Calculated properties

iron carbide (Fe3C) [R-3c] was studied in DFT (r2SCAN), where its density of states within about 0.2 eV of the Fermi energy equals 0.498 states/eV per atom, its degree of spin polarisation around EF equals -54.09 % and its highest spin moment of any atom equals 2.427 μB.
Within vdW-DF-cx, AsSe2 [R-3m] (on the lattice of SbSe2) is found to have a density of states within about 0.2 eV of the Fermi energy of 0.724 states/eV per atom.
Within DFT (LDA), Ru4Ni5 [I4/mmm] is found to have a density of states within about 0.2 eV of the Fermi energy of 1.501 states/eV per atom.
Within hybrid DFT (HSE06), Y2Hg2In intermetallic [P4/mbm] (-4.5% (100) biaxial strain) is found to have a density of states within about 0.2 eV of the Fermi energy of 0.525 states/eV per atom.
Within hybrid DFT (HSE06), alpha-ThSi2-type LaSi2 [I41/amd] is found to have a density of states within about 0.2 eV of the Fermi energy of 0.341 states/eV per atom.
barium cobalt silicide (BaCo2Si) [P63/mmc] was studied in DFT (r2SCAN), where its density of states within about 0.2 eV of the Fermi energy equals 0.351 states/eV per atom, its degree of spin polarisation around EF equals 5.93 % and its highest spin moment of any atom equals 1.706 μB.
B2 WMo [Pm-3m] was studied in DFT (r2SCAN), where its density of states within about 0.2 eV of the Fermi energy equals 0.469 states/eV per atom and its Fermi velocity averaged over the Fermi surface equals 6.571 10⁵ m/s.
Y2AlBN4 [P-6m2] (in the unit cell of In2AlBN4) was studied in hybrid DFT (HSE06), where its density of states within about 0.2 eV of the Fermi energy equals 0.311 states/eV per atom.